Simulation summary

compound	system	method	remark	result
GeO₂ in the amorphous state	one HF molecule	transition-state theory on PBE0-D3(BJ) on r2SCAN+rVV10 geometries	not checked against measurements; a learned potential made the glass; uncertain by an order of magnitude or more; a real film may be far more permeable; in some cells a lower path may be missing, or the gas reacts beyond the saddle, or one of the path's saddles is unconfirmed, so the barrier may be too low	log₁₀[P/(mol m⁻¹ s⁻¹ Pa⁻¹)] for the dilute gas at 200 °C, 5-cell median -14.9; log₁₀[P/(mol m⁻¹ s⁻¹ Pa⁻¹)] for the dilute gas at 400 °C, 5-cell median -14.8
amorphous Ta3N5	one He atom	transition-state theory on rev-vdW-DF2 on r2SCAN+rVV10 geometries	not checked against measurements; a learned potential made the glass; uncertain by an order of magnitude or more; a real film may be far more permeable	log₁₀[P/(mol m⁻¹ s⁻¹ Pa⁻¹)] for the dilute gas at 25 °C, 5-cell median -46.1; log₁₀[P/(mol m⁻¹ s⁻¹ Pa⁻¹)] for the dilute gas at 200 °C, 5-cell median -34.1; log₁₀[P/(mol m⁻¹ s⁻¹ Pa⁻¹)] for the dilute gas at 400 °C, 5-cell median -28.1
Y₂Si₂O₇ in the amorphous state	one N2 molecule, at one cell's bottleneck, in a ring of 2 Y, 3 Si and 5 O atoms, centred 1.74 Å from the nearest atom of the undisturbed glass, closest contact N to O 2.35 Å	transition-state theory on r2SCAN+rVV10	not checked against measurements; a learned potential made the glass; bonds of the glass change; a lower path may be missing; uncertain by an order of magnitude or more; a real film may be far more permeable	base-10 logarithm of the gas permeability of that cell in mol/(m·s·Pa) at 25 °C in the dilute limit -80.2; base-10 logarithm of the gas permeability of that cell in mol/(m·s·Pa) at 200 °C in the dilute limit -56.3; base-10 logarithm of the gas permeability of that cell in mol/(m·s·Pa) at 400 °C in the dilute limit -44.2; base-10 logarithm of the gas permeability of that cell in mol/(m·s·Pa) at 900 °C in the dilute limit -31.8
borosilicate glass with four B to 15 Si (modelled as Si30B8O72)	one NH3 molecule	transition-state theory on rev-vdW-DF2 on r2SCAN+rVV10 geometries	not checked against measurements; the glass is a bond-switching model; may hold only below about 10^-2 Pa; uncertain by an order of magnitude or more; a real film may be far more permeable; in some cells a lower path may be missing	log₁₀[P/(mol m⁻¹ s⁻¹ Pa⁻¹)] for the dilute gas at 25 °C, 5-cell median -28.4
MgAl₂O₄ in the amorphous state	one He atom	transition-state theory on rev-vdW-DF2 on r2SCAN+rVV10 geometries	not checked against measurements; a learned potential made the glass; uncertain by an order of magnitude or more; a real film may be far more permeable	log₁₀[P/(mol m⁻¹ s⁻¹ Pa⁻¹)] for the dilute gas at 25 °C, 5-cell median -42.4; log₁₀[P/(mol m⁻¹ s⁻¹ Pa⁻¹)] for the dilute gas at 200 °C, 5-cell median -31.7; log₁₀[P/(mol m⁻¹ s⁻¹ Pa⁻¹)] for the dilute gas at 400 °C, 5-cell median -26.3
GeSe in the amorphous state	one H2O molecule, at one cell's bottleneck, centred 2.62 Å from the nearest atom of the undisturbed glass, closest contact H to Se 2.33 Å	transition-state theory on r2SCAN+rVV10	not checked against measurements; a learned potential made the glass; may hold only below about 10^4 Pa; uncertain by an order of magnitude or more; a real film may be far more permeable	base-10 logarithm of the gas permeability of that cell in mol/(m·s·Pa) at 25 °C in the dilute limit -16.6
amorphous TiSi2O6	one CO2 molecule, at one cell's bottleneck, in a ring of 1 Ti, 7 Si and 8 O atoms, centred 1.98 Å from the nearest atom of the undisturbed glass, closest contact C to O 2.42 Å	transition-state theory on r2SCAN+rVV10	not checked against measurements; a learned potential made the glass; for the intact gas, which may also react with the glass; uncertain by an order of magnitude or more; a real film may be far more permeable	base-10 logarithm of the gas permeability of that cell in mol/(m·s·Pa) at 200 °C in the dilute limit -27.1; base-10 logarithm of the gas permeability of that cell in mol/(m·s·Pa) at 400 °C in the dilute limit -23.8; base-10 logarithm of the gas permeability of that cell in mol/(m·s·Pa) at 900 °C in the dilute limit -20.4
Hf₂Si₂O₅N₂ in the amorphous state	one He atom	transition-state theory on r2SCAN+rVV10	not checked against measurements; a learned potential made the glass; uncertain by an order of magnitude or more; a real film may be far more permeable	log₁₀[P/(mol m⁻¹ s⁻¹ Pa⁻¹)] for the dilute gas at 25 °C, 5-cell median -28.4; log₁₀[P/(mol m⁻¹ s⁻¹ Pa⁻¹)] for the dilute gas at 200 °C, 5-cell median -22.8; log₁₀[P/(mol m⁻¹ s⁻¹ Pa⁻¹)] for the dilute gas at 400 °C, 5-cell median -20.0; log₁₀[P/(mol m⁻¹ s⁻¹ Pa⁻¹)] for the dilute gas at 900 °C, 5-cell median -17.2